DFT results

rVV10 gives Cd2Al2Se3Te2 (P-3m1) a lowest optical phonon frequency at Γ (imaginary shown as negative) of 24.66 cm⁻¹.
PBEsol predicts that BaAgAuF6 (C2, No. 5) (sheared by +2.25% between the [001] and [010] axes) has a lowest optical phonon frequency at Γ (imaginary shown as negative) of 48.66 cm⁻¹.
r²SCAN gives MgCuGaSe3 (Cm, No. 8) a lowest optical phonon frequency at Γ (imaginary shown as negative) of 57.66 cm⁻¹, an average lattice thermal conductivity at 300 K of 5.818 W/(m·K) and a direction-averaged lattice contribution to the thermal conductivity at 300 K with every element isotopically pure of 5.907 W/(m·K).
PBEsol gives TiFeO3 (Amm2) a lowest optical phonon frequency at Γ (imaginary shown as negative) of 95.52 cm⁻¹.
MACE-MPA-0 (machine-learned potential) predicts that Ba2HfSe4 (I4/mmm, No. 139) has a lowest optical phonon frequency at Γ (imaginary shown as negative) of 30.10 cm⁻¹.
PET-OMAD-S (machine-learned potential) predicts that Ga3PAsN (Imm2, No. 44) has a lowest optical phonon frequency at Γ (imaginary shown as negative) of 75.89 cm⁻¹, an average lattice thermal conductivity at 300 K of 17.17 W/(m·K) and a direction-averaged lattice contribution to the thermal conductivity at 300 K with every element isotopically pure of 17.45 W/(m·K).
r²SCAN gives TiNb3 (Immm) a lowest optical phonon frequency at Γ (imaginary shown as negative) of 112.7 cm⁻¹.
HSE06 gives SrInN (P4/nmm) a lowest optical phonon frequency at Γ (imaginary shown as negative) of 83.64 cm⁻¹.
LDA gives VRh3 (Pm-3m, No. 221) (uniaxial strain ∥ [001]: +2.4%) a lowest optical phonon frequency at Γ (imaginary shown as negative) of 120.4 cm⁻¹.
PBEsol gives La2ZrScGe2 (Immm, No. 71) (under 4 GPa pressure) a lowest optical phonon frequency at Γ (imaginary shown as negative) of 66.30 cm⁻¹.
PBEsol predicts that NbFePtPd (I-4m2, No. 119) (keeping the VFePtPd lattice) has a lowest optical phonon frequency at Γ (imaginary shown as negative) of 169.0 cm⁻¹.
rVV10 predicts that SnWS3Se (P3m1, No. 156) has a lowest optical phonon frequency at Γ (imaginary shown as negative) of 25.24 cm⁻¹.